Crystal	Symmetry	System	Functional	Remark	Result
orthorhombic CaCuMg(100)	Pbcm	11.4 Å film	DFT-r2SCAN	doubtful	D(E) averaged from about 0.2 eV below to about 0.2 eV above E_F 0.518 states/eV per atom
tetragonal NbSbSi(100)	P4/nmm	3.6 Å film	DFT-r2SCAN	-	D(E) averaged from about 0.2 eV below to about 0.2 eV above E_F 1.107 states/eV per atom
rhombohedral AlBaCu2(10-10)	R-3m	6.2 Å film	DFT-PBEsol	-	D(E) averaged from about 0.2 eV below to about 0.2 eV above E_F 0.590 states/eV per atom
monoclinic MoNbW4(100)	C2/m	11.7 Å film	SG4	-	D(E) averaged from about 0.2 eV below to about 0.2 eV above E_F 0.676 states/eV per atom
Ti4IrCu	-	(110) film, about 8 Å thick, with Au for the outermost Cu	DFT-r2SCAN	-	D(E) averaged from about 0.2 eV below to about 0.2 eV above E_F 0.827 states/eV per atom; spin polarisation of the electronic states near the Fermi level 8.97 %; maximum spin magnetic moment on a single atom 0.965 μB
CrMnAl2	-	(110) film, about 10 Å thick	DFT-HSE06	-	D(E) averaged from about 0.2 eV below to about 0.2 eV above E_F 0.326 states/eV per atom
tetragonal NiPt2(001)	I41/amd	22.8 Å film	r²SCAN+rVV10	-	D(E) averaged from about 0.2 eV below to about 0.2 eV above E_F 1.111 states/eV per atom; spin polarisation of the electronic states near the Fermi level -55.55 %; maximum spin magnetic moment on a single atom 1.045 μB
rhombohedral Cu2Sn3(0001)	R-3c	5.2 Å film	BEEF-vdW	-	D(E) averaged from about 0.2 eV below to about 0.2 eV above E_F 0.465 states/eV per atom